DFT results

According to DFT (LDA), 10H-zinc(II) sulfide (+0.8% biaxial strain in the (0001) plane) has a hole conductivity effective mass (directional harmonic mean) of 0.390 m0. Measurements on unstrained ZnS (phase not stated) find a hole mass of 0.58 m_e. According to DFT-PBE, Mg$_2$SiGeO$_6$ (Cm) (remark: doubtful) has a hole conductivity effective mass (directional harmonic mean) of 2.432 m0. According to mBJ, Ga$_2$PAs (Pmn2$_1$) has a hole conductivity effective mass (directional harmonic mean) of 0.265 m0. According to DFT-r2SCAN, Cs$_2$BiVO$_4$ (C2) (remark: doubtful) has a hole conductivity effective mass (directional harmonic mean) of 3.011 m0. According to DFT-PBEsol, SnSi3C4 (P-43m) (+1% biaxial strain in the (111) plane) has a hole conductivity effective mass (directional harmonic mean) of 0.607 m0, an E$_{strained}$ − E$_{unstrained}$ of 3.459 meV/atom and an average of the two in-plane principal stresses (tension taken as positive) of 4.792 GPa. At the DFT-PBE level, InGaAlP$_3$ (Cm) (+0.75% biaxial strain in the (100) plane) shows a hole conductivity effective mass (directional harmonic mean) of 0.227 m0, an E$_{strained}$ − E$_{unstrained}$ of 1.138 meV/atom and an average of the two in-plane principal stresses (tension taken as positive) of 1.124 GPa. At the PBE+D3(BJ) level, GaAlN2 (P3m1) (-2% biaxial strain in the (0001) plane) shows a hole conductivity effective mass (directional harmonic mean) of 0.599 m0. At the DFT-PBE level, YScAl$_2$O$_6$ (P2$_1$/c) shows a hole conductivity effective mass (directional harmonic mean) of 1.196 m0.